Simulation summary

Crystal, System, Method, Remark, "log10 A (s⁻¹), reaction from the adsorbed state, 250 °C", log10 of the forward rate constant from the adsorbed state (s⁻¹) at 250 °C
"model SiOCH (amorphous SiO₂, methylated, Si-CH₃: 2.8/nm², OH: 1.4/nm²) after the step MoOCl₄ + O-H* → O-MoOCl₃* + HCl", "reaction MoOCl3* + H2 → MoHCl3(OH)*, 1.45 nm² cell, gas at 10 Pa", transition-state theory on r2SCAN+rVV10, not checked against measurements; one patch of a glass that a learned potential made; the reference surface relaxed to a lower form; the slab may have a lower form; with estimated vibrations, 9.9, -9.4
"Mo (110), bare", "reaction HfCp(OMe)3 → Hf(C5H5)(OMe)2* + OMe* (HfCp(OMe)3 = (cyclopentadienyl)trimethoxohafnium), 1.12 nm² cell, gas at 10 Pa", transition-state theory on r2SCAN+rVV10, this method missed its lab check on sticking probabilities; with estimated vibrations, 13.8, 9.0
OH-terminated amorphous Al₂O₃ (7.2 OH nm⁻²), "reaction [C6H5N]H* + AlMe3 → [C6H5N]AlMe2* + CH4 (AlMe3 = trimethylaluminium) at a full inhibitor layer of aniline (bound by aniline + OH* → C6H6N* + H2O; 4.5 per nm²), 1.11 nm² cell, gas at 10 Pa", transition-state theory on r2SCAN+rVV10, not checked against measurements; one patch of a glass that a learned potential made; the slab has a lower form; with estimated vibrations, 13.1, -6.2
"W (110), bare", "reaction AlMe2(OiPr) → AlC4H10O* + CH3* (AlMe2(OiPr) = isopropoxodimethylaluminium) at a full inhibitor layer of acetylacetone (enol) (bound by Hacac → C5H7O2* + ½ H2; 2.7 per nm²), 1.48 nm² cell, gas at 10 Pa", transition-state theory on r2SCAN+rVV10, "not checked against measurements; from a constrained structure, not a true saddle; with estimated vibrations", 10.7, -5.5
TiN(100) (clean surface), "reaction [C4H10O3P]* + Ru(chd)(CO)3 → [C4H10O3P]Ru(chd)(CO)2* + CO (Ru(chd)(CO)3 = tricarbonyl(1,3-cyclohexadiene)ruthenium) at a full inhibitor layer of butylphosphonic acid (bound by BuPO3H2 → PC4H10O3* + ½ H2; 5.6 per nm²), less one molecule per cell,, 1.78 nm² cell, gas at 10 Pa", transition-state theory on r2SCAN+rVV10, "not checked against measurements; from a constrained structure, not a true saddle; with estimated vibrations", 11.3, -30.2
"Ru (0001), bare", "reaction [C5H14NSi]* + Ru(acac)2(CO)2 → acac* + [C5H14NSi]Ru(acac)(CO)2* (Ru(acac)2(CO)2 = bis(acetylacetonato)dicarbonylruthenium) at a full inhibitor layer of (dimethylamino)trimethylsilane (bound by SiMe3(NMe2) → SiC5H14N* + ½ H2; 1.9 per nm²), 1.57 nm² cell, gas at 10 Pa", transition-state theory on r2SCAN+rVV10, "not checked against measurements; from a constrained structure, not a true saddle; with estimated vibrations", 13.1, -33.7
amorphous Si₃N₄ with surface densities of 4.3 NH₂ and 4.3 NH per nm², "reaction N-H* + Ru(tmm)(CO)3 → N-Ru(CO)3(tmm·H)* (Ru(tmm)(CO)3 = tricarbonyl(trimethylenemethane)ruthenium) at a full inhibitor layer of butylamine (bound by BuNH2 → C4H11N*; 1.7 per nm²), less one molecule per cell,, 1.16 nm² cell, gas at 10 Pa", transition-state theory on r2SCAN+rVV10, "not checked against measurements; a lower path may exist; from a constrained structure, not a true saddle; its edge-sharing tetrahedra may be unusually reactive; one patch of a glass that a learned potential made; the slab has a lower form; the true top may be higher; with estimated vibrations", 13.2, 4.1
amorphous HfO2 with 6.7 OH per nm², "reaction [C5HF6O2]* + HfCp(NMe2)3 → NMe2* + [C5HF6O2]Hf(C5H5)(NMe2)2* (HfCp(NMe2)3 = (cyclopentadienyl)tris(dimethylamido)hafnium) at a full inhibitor layer of hexafluoroacetylacetone (enol) (bound by Hhfac + OH* → C5HO2F6* + H2O; 2.5 per nm²), less one molecule per cell,, 1.19 nm² cell, gas at 10 Pa", transition-state theory on r2SCAN+rVV10, "not checked against measurements; from a constrained structure, not a true saddle; one patch of a glass that a learned potential made; the reference layer relaxed to a lower form; with estimated vibrations", 8.1, -10.7
"Cu (111), bare", "reaction HfCp(NMe2)3 → C11H22HfN3* + H* (by C-H scission; HfCp(NMe2)3 = (cyclopentadienyl)tris(dimethylamido)hafnium) at a full inhibitor layer of hexanethiol (bound by HexSH → C6H13S* + ½ H2; 6.1 per nm²), 1.48 nm² cell, gas at 10 Pa", transition-state theory on r2SCAN+rVV10, "not checked against measurements; a surface atom is drawn up, over an unknown barrier; from a constrained structure, not a true saddle; its electronic state is in doubt; with estimated vibrations", 12.7, -35.3